compound  space group  case  theory  remark  result
amorphous In-Ga-Zn-O (In:Ga:Zn = 3:1:1)  -  O atom (bonded to 2 In and 2 Ga; 3.38 Å from the defect) at an O vacancy with one H 3.6 Å away (charge -1; as H on metal; the missing O was bonded to 3 In; the metals nearest to the vacant site are Ga at 1.7 Å, In at 1.7 Å, In at 2.3 Å, In at 3.1 Å and In at 3.1 Å)  HSE06 on r²SCAN geometries  such values missed their lab check; a learned potential made the glass; it may ionize in a larger cell; metals trap two of the electrons, and in HSE06 such forms are almost never as stable as charge +1; the sign means little, as η is near 1  C_Q(¹⁷O) -3.29 MHz
surface reaction HI* + O* → OH* + I* on the Al-terminated NiAl(100) surface  -  -  optB88-vdW//rev-vdW-DF2  not checked against measurements  Δ<sub>r</sub>E for separately adsorbed species -1.91 eV
(2×1)-reconstructed Si(100) surface with each dimer atom capped by one Cl  -  O atom (in C13H17HfO; bonded to C and Hf) of reacted Hf(MeCp)2Me(OMe) (split into C13H17ClHfO (with Cl from the slab, with no bond to the surface) and CH3 (on Si)), coverage 0.42 per nm²  PBEsol ΔSCF on r²SCAN+rVV10 geometries  its lab check passed, but had no case like this; other products may be lower  O 1s core-level binding energy (CLBE, from the surface's pre-adsorption vacuum level, aligned to one measured peak) 536.16 eV
α-cristobalite SiO<sub>2</sub>(101) slab with single (Q3) silanols at a coverage of 4.9 nm⁻²  -  O atom (in a molecule with no bond to the surface; bonded to B and C; accepting an H bond from O; one of 3 alike) of intact adsorbed B(OMe)3, coverage 0.61 per nm²  r²SCAN on r²SCAN+rVV10 geometries  -  ground-state QTAIM charge of O -1.38 e; Bader charge on O in the core-hole state, including the charge of the hole -0.78 e; adsorbate Bader electron gain in the core-hole state (overstates charge transfer) 0.08; full span of initial-state O 1s XPS shifts within the set of like atoms (highest − lowest) 0.11 eV
SiH<sub>2</sub>Cl<sub>2</sub>(ads) → SiH<sub>2</sub>Cl(ads) + Cl(ads) on WSi<sub>2</sub>(112) (tetragonal, Si termination, W precoverage 18.5 nm⁻²)  -  1.24 nm² cell  optB88-vdW//rev-vdW-DF2  the same calculation in rev-vdW-DF2 missed its lab check on clean surfaces' barriers; an adsorbed state may be short-lived; the layer is metastable; only an estimate, as no saddle converged; further bonds break past the saddle  reverse barrier height, E<sub>b</sub>,rev, from products at infinite separation on the surface 1.29 eV
O solute at the fcc Ir Σ3 (111)[1-10] STGB (coherent twin)  -  substituting for Ir, 3.12 solute atoms per nm²  PBEsol + Landauer transport  the same calculation in r2SCAN missed its lab check on pure metals' clean boundaries; may not be converged  solute-induced increase in specific grain boundary resistance 0.291 fΩ m²; resistance-area product 0.387 fΩ m²; R̄ 42.5 %; Landauer–Büttiker conductance per unit area 1.099 ×10¹⁵ S/m²
amorphous In-Ga-O with In:Ga = 1:5  -  In atom (bonded to 6 O; 2.67 Å from the defect) at interstitial H (charge -1; as a hydroxyl; nearest metals Ga at 2.2 Å, Ga at 2.4 Å, In at 2.7 Å, In at 3.0 Å and Ga at 3.2 Å)  LAK on r²SCAN geometries  such values missed their lab check, which had only other elements; a learned potential made the glass; metals trap two of the electrons, and in HSE06 such forms are almost never as stable as charge +1; includes a lasting rearrangement of the glass  ¹¹⁵In quadrupole coupling C_Q (eQV_zz/h) 172 MHz
monoclinic (P21/c) ZrO2 with Mg on 6.25% of the cation sites and compensating vacancies on 3.12% of the O sites  -  clamped to the polar phase's (001) plane at 0% biaxial strain, in its own lowest orientation, one quasi-random Zr30Mg2O62 cell  r²SCAN+rVV10  not checked against measurements; the polar phase is strongly distorted  energy relative to the polar orthorhombic Pca2_1 film -30.8 meV per formula unit
amorphous Si<sub>2</sub>N<sub>2</sub>O surface with 1.7 NH<sub>2</sub>/nm², 3.4 OH/nm² and 3.4 NH/nm²  -  etch step (*NH)2(*O)SiF + HF(g) + HF(g) → (*NH)(*O)SiF2 + *NH2 + HF(g) (HF breaking the Si-N back bond, with a second HF as the proton's relay), at the Si that starts bonded to F at 1.59, O at 1.64, N at 1.69 and N at 1.71 Å, whose 1.71 Å bond breaks, 1.18 nm² cell  rev-vdW-DF2//r²SCAN+rVV10  r2SCAN+rVV10 missed its lab check on barriers; a higher saddle may lie on the way; a proton is already shared or passed in the adsorbed state; its edge-sharing tetrahedra may be unusually reactive; one patch of a glass that a learned potential made; one site of one small amorphous model; the saddle covers only a later part of the step; the saddle covers only part of the step; the surface is metastable, as it has a lower form  energy barrier from the adsorbed reactants to the transition state 0.81 eV
zincite (zinc oxide)  -  Zn-site K, charge 0, spin 1/2, about Cs symmetry  PBEsol on HSE06 geometries  another electronic state than HSE06's  total potassium spin population 0.01 electrons; total oxygen spin population 0.83 electrons; total zinc spin population 0.16 electrons
amorphous In-Zn-O with In:Zn = 5:1  -  O atom (bonded to 3 In and 1 Zn at 2.05 to 2.33 Å), defect-free, quenched sample 7  HSE06 on r²SCAN geometries  such values missed their lab check; a learned potential made the glass  C_Q(¹⁷O) 1.85 MHz
barium fluoride (BaF<sub>2</sub>)  Fm-3m  fluorite-type structure, in shear on (001) along [110], other stresses relaxed  DFT-r2SCAN  past the first instability in r2SCAN  interatomic distance of the F-F neighbours stretched most by the load at 24.5% strain in shear 3.473 Å; interatomic distance of the F-F neighbours stretched most by the load at 28% strain in shear 3.607 Å; interatomic distance of the F-F neighbours stretched most by the load at 31.5% strain in shear 3.759 Å
F/NH-terminated a-Si<sub>3</sub>N<sub>4</sub> (4.3 F/nm², 4.3 NH/nm²)  -  etch step (*N)3SiF + Cl(g) → (*N)2SiClF + *N• (Cl• breaking the Si-N back bond, from the Si side), at a site with one Si that starts bonded to F at 1.58, N at 1.73, N at 1.77 and N at 1.80 Å, whose 1.80 Å bond breaks, 1.16 nm² cell  r²SCAN+rVV10  this method missed its lab check on barriers; a barrierless path may exist; a lower path may exist; for an etchant aimed at that atom, though a free one may go elsewhere; its edge-sharing tetrahedra may be unusually reactive; one patch of a glass that a learned potential made; one site of one small amorphous model; semilocal DFT tends to lower or remove radicals' barriers; the surface is metastable, as it has a lower form; without the halogen atom's spin-orbit coupling  TS energy relative to isolated reactants -0.07 eV
a regular Si-Si bond with added H near the interface of SiO2 on Si0.75Ge0.25(001) strained to Si  -  1.6 Å into the Si0.75Ge0.25 from interface 1  DFT-r2SCAN  one site in one model; not checked against measurements  ΔE(passivation) with H<sub>2</sub> molecules as the source or sink of atoms, for ε<sub>F</sub> at midgap in Si<sub>0.75</sub>Ge<sub>0.25</sub> (negative values exothermic) 1.16 eV
zinc-blende cadmium telluride  -  Cd-site Si  DD-RSH-CAM  a charge may not be stable  emission FWHM at 300 K for hole capture in charge state +1 0.37 eV
rutile GeO2  P42/mnm  As on Ge's site next to a vacancy of Ge, charge -2, spin 1/2, about C1 symmetry, nucleus: O with 2 Ge at 1.91 to 1.92 Å, with the most spin  PBEsol on HSE06 geometries  -  ¹⁷O isotropic hyperfine coupling constant -20.3 MHz; axial component of the ¹⁷O hyperfine tensor, (A∥ − A<sub>iso</sub>)/2 -84.8 MHz; eQV_zz/h at the ¹⁷O nucleus -6.10 MHz; net spin within the atom's Voronoi cell 0.576 electrons
palladium (Pd)  Fm-3m  interstitial He, another low site, He next to 3 Pd, 1.42 Å from the nearest ideal Pd site  DFT-r2SCAN  run without spin, though r2SCAN would give the crystal moments  q<sub>Bader</sub>(He) -0.06 e; QTAIM atomic basin volume of He 3.6 Å³
amorphous In-Ga-Zn-O (In:Ga:Zn = 3:2:1)  -  O atom (bonded to 2 In and 1 Ga; 3.12 Å from the defect) at an O vacancy (charge 0; the missing O was bonded to 3 In and 1 Ga; nearest metals In at 1.9 Å, In at 2.1 Å, In at 2.4 Å, Ga at 2.4 Å and Ga at 3.7 Å)  DFT-r2SCAN  not checked against measurements; a learned potential made the glass; it may ionize in a larger cell; with the core hole its sign may differ  initial-state O 1s core-level binding energy shift relative to the O average in the defect-free film -0.74 eV; O 1s binding energy shift in the initial-state approximation, relative to the same atom without the defect -0.11 eV
3C-SiC  F-43m  Ga on Si's site, net spin 1 μB at charge 0 and 0 μB at charge -1  DFT-HSE06  such barriers missed their lab check, and real ones can be far lower  height of the crossing point above the initial-state minimum in the configuration coordinate diagram, electron capture at q = 0 1.07 eV
B1 magnesium oxide  -  Mg-site Sc, net spin 0 μB at charge +1 and 1 μB at charge 0  HSE06 + one-dimensional multiphonon theory  from an extrapolated curve; other routes probably dominate; such values missed their lab check badly, and real capture can be far faster  direct NMP electron capture cross section, 300 K, charge state +1 4.4e-19 cm²; direct NMP electron capture cross section, 150 K, charge state +1 3.5e-19 cm²; direct NMP electron capture cross section, 450 K, charge state +1 8.9e-19 cm²; direct multiphonon rate coefficient for electron capture at T = 300 K into the defect with initial charge q = +1 8.7e-12 cm³/s; apparent activation energy for thermally activated electron capture, from σ<sub>n</sub>(T) near 300 K, capture at charge +1 0.04 eV
free-standing 1H-WSe<sub>2</sub> monolayer with one top-face Se monovacancy and a single F atom on the sheet  -  -  RPBE-D3(0) on r²SCAN+rVV10 geometries  r2SCAN+rVV10 missed the one such barrier measured; bonds of the sheet break open; partly strain, at r2SCAN+rVV10's lattice constant  saddle-point energy for passage through the sheet relative to the isolated atom 1.05 eV; saddle-point energy for passage through the sheet, referenced to ½ F<sub>2</sub> 2.03 eV; energy relative to an adatom on the pristine sheet, at the transition state for passing through 2.72 eV
rutile titanium dioxide  P4<sub>2</sub>/mnm  Ti-site vanadium, charge 0, spin 1/2, about C2v symmetry, nucleus: O with 2 Ti at 1.90 to 1.98 Å and 1 V at 1.96 Å, 1.96 Å from the atom with the most spin, mean of 4 alike  PBEsol on HSE06 geometries  its structure isn't quite that of the measured centre  ¹⁷O isotropic hyperfine coupling constant 3.90 MHz; axial component of the ¹⁷O hyperfine tensor, (A∥ − A<sub>iso</sub>)/2 -3.68 MHz; eQV_zz/h at the ¹⁷O nucleus -1.66 MHz; net spin within the atom's Voronoi cell 0.014 electrons
alpha-alumina  -  N–Si complex (N<sub>O</sub>–Si<sub>Al</sub>), charge +1, spin 1/2, about C1 symmetry, nucleus: O with 1 Si at 1.86 Å and 3 Al at 1.89 to 2.01 Å, 2.56 Å from the atom with the most spin  PBEsol on HSE06 geometries  -  ¹⁷O isotropic hyperfine coupling constant -5.43 MHz; axial component of the ¹⁷O hyperfine tensor, (A∥ − A<sub>iso</sub>)/2 -7.37 MHz; eQV_zz/h at the ¹⁷O nucleus 2.45 MHz; net spin within the atom's Voronoi cell 0.043 electrons
amorphous In-Zn oxide (In:Zn = 2:1)  -  O atom (bonded to 3 In and 1 Zn at 1.92 to 2.47 Å), defect-free, quenched sample 5  DFT-r2SCAN  such values missed their lab check; a learned potential made the glass  C_Q(¹⁷O) 1.16 MHz; quadrupole asymmetry parameter η 0.45